First-principles data

DFT-PBEsol predicts that a perfect crystal of CsCl-type NiAl (tensile test along the (111) normal at 0 K with fixed in-plane lattice parameters and no shear, slip prevented by using the smallest cell, tension taken as positive) has a normal stress at 0% elongation of 0.1 GPa, a normal stress at 3% elongation of 9.1 GPa, a normal stress at 6% elongation of 15.7 GPa, a normal stress at 9% elongation of 20.2 GPa, a normal stress at 12% elongation of 23.4 GPa and a normal stress at 15% elongation of 25.6 GPa. RPBE predicts that Re substituting for Mo at the Σ3 (111)[1-10] symmetric tilt grain boundary in bcc Mo (Re at one atom per 0.17 nm² of GB, loading along the GB normal at 0 K, no Poisson relaxation, 30-site bicrystal cell, narrowest dimension 4.5 Å, GB separation 14 Å, strain from clean bicrystal length L0, σ > 0 in tension) has a normal stress at 0% elongation of -0.2 GPa, a normal stress at 3% elongation of 8.9 GPa, a normal stress at 6% elongation of 16.5 GPa, a normal stress at 9% elongation of 22.4 GPa, a normal stress at 12% elongation of 27.1 GPa and a normal stress at 15% elongation of 30.7 GPa. DFT-PBEsol predicts that the Σ5 (210)[001] symmetric tilt grain boundary in fcc Al (pulled along its normal at 0 K with the lateral lattice held, 32-site bicrystal 4.0 Å across at its narrowest with boundaries 15 Å apart, 450 eV cutoff, strain counted from the clean bicrystal's length, tension positive) (remark: not fully relaxed) has a normal stress at 27.75% elongation of 7.6 GPa, a normal stress at 28.5% elongation of 7.4 GPa and a normal stress at 30% elongation of 7.4 GPa. DFT-PBEsol predicts that the Σ11 (113)[1-10] symmetric tilt grain boundary in fcc Cu (loading along the GB normal at 0 K, no Poisson relaxation, 22-site bicrystal cell, narrowest dimension 2.5 Å, GB separation 12 Å, cutoff 450 eV, strain from clean bicrystal length L0, σ > 0 in tension) has a normal stress at 18% elongation of 22.2 GPa, a normal stress at 21% elongation of 23.4 GPa and a normal stress at 22.5% elongation of 23.7 GPa. RPBE predicts that the Σ3 (111)[1-10] symmetric tilt grain boundary in bcc W (loading along the GB normal at 0 K, no Poisson relaxation, 30-site bicrystal cell, narrowest dimension 4.5 Å, GB separation 14 Å, cutoff 520 eV, strain from clean bicrystal length L0, σ > 0 in tension) (remark: not fully relaxed) has a normal stress at 24% elongation of 26.9 GPa. RPBE predicts that a perfect crystal of fcc Ir (tensile test along the (113) normal at 0 K with fixed in-plane lattice parameters and no shear, slip prevented by using the smallest cell, tension taken as positive) has a normal stress at 0% elongation of 0.1 GPa, a normal stress at 3% elongation of 15.9 GPa, a normal stress at 6% elongation of 27.6 GPa, a normal stress at 9% elongation of 35.9 GPa, a normal stress at 12% elongation of 41.4 GPa and a normal stress at 15% elongation of 44.3 GPa.